DFT results

- amorphous HfO2 and amorphous SiO2 between TiN(001) electrodes with 1.7 more O per nm², O atom (bonded to 2 Si at 1.63 to 1.65 Å with an angle of 125°; 3.9 Å into the amorphous SiO2 from the electrode's outer plane) in a stack: r²SCAN ΔSCF (remark: atoms' shifts narrowly missed their lab check; one small model of the interface; the shift's zero is unsure by a few tenths of an eV; includes this model's interface dipole) ΔBE(O 1s) vs. the mean in amorphous HfO2 at 3–5.5 Å from the metal 0.84 eV
- OH-terminated amorphous HfO2 (6.7 OH nm⁻²), reaction O-H* + BCl3 → O-BCl2* + HCl, 1.19 nm² cell, gas at 10 Pa: transition-state theory on r²SCAN+rVV10 (remark: this method missed its lab check on sticking probabilities; includes a surface proton's move; one patch of a glass that a learned potential made; the products lie above the transition state; the saddle covers only an earlier part of the step; with estimated vibrations) activation energy for reaction out of the adsorbed state from the Arrhenius equation at 250 °C 0.31 eV, log10 of the frequency factor for reaction of the adsorbed molecule in s⁻¹ at 250 °C 13.2, log10(k/s⁻¹) from the adsorbed state at 250 °C 10.2
- surface reaction CH2N* → CH2* + N* on the Si-terminated PtSi(011) surface (axes b < a < c): optB88-vdW//rev-vdW-DF2 (remark: the same calculation in rev-vdW-DF2 missed its lab check; the surface itself rearranges; a much lower path may exist) activation barrier relative to the adsorbed reactant 2.19 eV
- the gas-phase dissociation SiF2(OEt) → SiF2 + OEt: CCSD(T)//ωB97X-D3(BJ) (remark: not checked against measurements; a structure keeps a stray imaginary mode) bond dissociation energy at 0 K 2.88 eV
- Al (space group Fm-3m, #225), H-O interstitial pair, 108-site supercell, 2.64 Å apart, sharing 1 host neighbour, H beside 4 Al, O beside 4 Al: PBEsol on rescaled r²SCAN geometries (remark: not checked against measurements; takes r2SCAN's k-mesh correction, which is too large for this functional) E_b (positive if bound) 0.057 eV
- clean (110) surface of molybdenum, reaction MoO2Cl2 → MoOCl2* + O* at a full inhibitor layer of acetic acid (bound by AcOH → C2H3O* + O* + ½ H2; 3.9 per nm²), 1.54 nm² cell, gas at 10 Pa: transition-state theory on optB88-vdW//r²SCAN+rVV10 (remark: not checked against measurements; its electronic state is in doubt; the product can fall back, so it assumes a further step that takes 1 s; with estimated vibrations) common logarithm of the net per-site reaction rate in s⁻¹ at 250 °C, competition from other reactions ignored 4.1, common logarithm of the net per-site reaction rate in s⁻¹ at 400 °C, competition from other reactions ignored 2.8, common logarithm of the net per-site reaction rate in s⁻¹ at 550 °C, competition from other reactions ignored -0.2
- Ti(C6H6)2 adsorbed on Al-terminated Al3Ti(110): rev-vdW-DF2 (remark: this method missed its lab check) adsorption energy E_ads (negative = bound) -0.79 eV, energy of formation from Ti(s), CH4(g) and H2(g) 11.81 eV
- 4H-SiC (space group P6_3mc, #186), O_i migration, path: the lowest for long-range travel within one plane, charge -2: DD-r²SCAN (remark: unreliable, as a carrier is only weakly bound; not checked against measurements) dE_m/dε for in-plane biaxial strain, (001) plane (ε > 0 in tension) -66 meV/%, lower limit over orientations of the slope of hopping barrier versus tensile strain, uniaxial loading along [100] -108 meV/%, max. dE_m/dε over orientations (uniaxial stress ∥ [100], tensile ε > 0) 46 meV/%
- interstitial O in a stack of monoclinic HfO2(010) between W(110) electrodes with 5.6 more O per nm², 1.5 Å from the electrode's outer plane at interface 1, 9.4×10¹³ per cm²: HSE06 (remark: one site in one model) electron transfer to the electrode from the defect (QTAIM/Bader), number of electrons -1.04, net atomic charge of O from Bader analysis -1.25 e
- β-Si3N4(0001) with 6.0 Cl and 6.0 NH per nm², band of the antisymmetric Si-N stretch of NH bonded to two Si (mixed with the bend of NH bonded to two Si; motion of the slab's own bonds; 9 modes per cell), 1.5 nm² cell: r²SCAN+rVV10 (remark: such values missed their lab check in r2SCAN+rVV10) harmonic wavenumber of the lowest mode in the band 962 cm^-1, ν̃_harm of the band's highest-wavenumber component 977 cm^-1
- Hf substituting for Zr at the 180° domain wall on (010) in ferroelectric orthorhombic (Pca2_1) Hf0.5Zr0.5O2, with the tetragonal pattern reversed and the polar layers in register, which is locally Pbca, cations ordered in planes that alternate along c, charge 0, defect at (0.5, 0, 0.5) of the non-polar parent's cell, one defect per 53 Å² of wall, wall moving with oxygen crossing the cation plane: LDA on r²SCAN+rVV10 geometries (remark: not checked against measurements) barrier to the wall stepping through the defect in the more favorable direction 0.808 eV, energy barrier for the domain wall to step through the defect in the harder direction 0.815 eV, overall DW propagation barrier across the defect site (easier direction) 0.810 eV, ΔE_barrier for the DW to pass the defect, overall, harder direction 0.815 eV, total barrier to moving the same area of domain wall with no defect present 0.766 eV
- dissociative attachment process e + VOCl → O⁻ + VCl in the gas phase: PBE0-D3(BJ)//ωB97X-D3(BJ) (remark: not checked against measurements) thermodynamic threshold (T = 0 K) 4.84 eV